KNaSmNbO5 [P4/nmm, no. 129] was studied in DFT-r2SCAN, where its effective mass of holes in the a–b plane equals 1.1 m0. Rb2AgVSe4 [Fddd, no. 70] was studied in r2SCAN+rVV10, where its effective mass of holes in the a direction equals 0.68 m0, its hole eff. mass (b direction) equals 1.5 m0 and its hole eff. mass (c direction) equals 3.5 m0. Within r2SCAN+U+rVV10, Tl3Mn2Cl2F5 [I4/mmm, no. 139] is found to have an effective mass of holes in the a–b plane of 0.56 m0. Within r2SCAN+U+rVV10, RbHg2MnBr8 [P-1] is found to have a hole effective mass at 13° from the normal to the ab plane of 0.81 m0, a hole eff. mass (14° from [1−10]) of 1.7 m0 and a hole eff. mass (6° from [110]) of 8.0 m0. Tl2TbScTe4 [P2/m, no. 10] was studied in r2SCAN+rVV10, where its hole effective mass perpendicular to the ab plane equals 0.14 m0, its effective mass of holes in the a direction equals 0.27 m0 and its hole eff. mass (b direction) equals 0.27 m0. chalcopyrite silver aluminum selenide was studied in DFT-r2SCAN, where its effective mass of holes in the a–b plane equals 1.4 m0 and its hole eff. mass (c direction) equals 0.99 m0. terbium phosphate [P2_1/c, no. 14] was studied in DFT-r2SCAN, where its hole eff. mass (b direction) equals 2.4 m0, its m_h at 8° to [001] equals 7.5 m0 and its m_h at 8° to the (100) plane normal equals 13 m0. Ag5BiS4 [Immm, no. 71] was studied in DFT-r2SCAN, where its effective mass of holes in the a direction equals 0.21 m0, its hole eff. mass (b direction) equals 0.26 m0 and its hole eff. mass (c direction) equals 18 m0. Within DFT-r2SCAN, BaHg2F8 [C2] is found to have a hole eff. mass (b direction) of 13 m0 and a hole eff. mass (c direction) of 44 m0. Within DFT-r2SCAN, NpP2ClO8 [C2/m] is found to have a hole effective mass at 7 degrees from the crystallographic a direction of 3.9 m0, a hole eff. mass (b direction) of 4.6 m0 and a hole effective mass at 7° from the normal to the ab plane of 27 m0. Within r2SCAN+rVV10, KScGe2Br8 [P-1, no. 2] is found to have a hole effective mass at 22 degrees from the crystallographic a direction of 1.8 m0, a m_h* (24° from b*) of 2.9 m0 and a hole eff. mass (19° from [101]) of 10 m0. TiVSe3 [R-3, no. 148] was studied in DFT-r2SCAN, where its effective mass of holes in the a–b plane equals 0.72 m0 and its hole eff. mass (c direction) equals 1.1 m0. Within DFT-r2SCAN, CsAu(SO4)2 [P2_1/c, no. 14] is found to have a m_h at 3° to [001] of 4.7 m0, a hole eff. mass (b direction) of 14 m0 and a m_h at 3° to the (100) plane normal of 44 m0. Within r2SCAN+rVV10, RbCeAlS4 [P2_1/m, no. 11] is found to have a hole eff. mass (b direction) of 0.27 m0, an effective mass of holes in the a direction of 1.5 m0 and a hole effective mass perpendicular to the ab plane of 18 m0. Within r2SCAN+rVV10, Ti(SeO3)2 [R3, no. 146] is found to have an effective mass of holes in the a–b plane of 1.6 m0 and a hole eff. mass (c direction) of 1.1 m0. LiBaNpSe3 [Cmcm] was studied in r2SCAN+rVV10, where its effective mass of holes in the a direction equals 1.3 m0, its hole eff. mass (c direction) equals 3.5 m0 and its hole eff. mass (b direction) equals 3.8 m0. Within DFT-r2SCAN, CsBS3O11 [P2_1/c, no. 14] is found to have a hole eff. mass (b direction) of 49 m0. V4O7F5 [P1, no. 1] was studied in r2SCAN+U, where its hole effective mass along [1−10] equals 3.1 m0. Within r2SCAN+rVV10, C20H12Br2N2 [P-1] is found to have a hole effective mass at 20 degrees from the crystallographic a direction of 2.4 m0, a hole eff. mass (9° from [111]) of 2.8 m0 and a hole eff. mass (6° from [11−1]) of 14 m0. Ca2MnO3 [I4/mmm, no. 139] was studied in r2SCAN+U, where its effective mass of holes in the a–b plane equals 3.9 m0 and its hole eff. mass (c direction) equals 2.6 m0. Within r2SCAN+rVV10, SnSeS [C2/m, no. 12] is found to have a hole eff. mass (b direction) of 0.24 m0, an effective mass of holes in the a direction of 2.1 m0 and a hole effective mass perpendicular to the ab plane of 4.2 m0. CaBiMnO5 [P2_1/c, no. 14] was studied in r2SCAN+U, where its m_h at 5° to [001] equals 2.4 m0, its hole eff. mass (b direction) equals 2.9 m0 and its m_h at 5° to the (100) plane normal equals 31 m0. BaMg5Sb4 [P-3m1, no. 164] was studied in r2SCAN+rVV10, where its effective mass of holes in the a–b plane equals 0.84 m0 and its hole eff. mass (c direction) equals 0.15 m0. Na2CuFeF7 [Cc, no. 9] was studied in r2SCAN+U, where its hole eff. mass (b direction) equals 3.1 m0.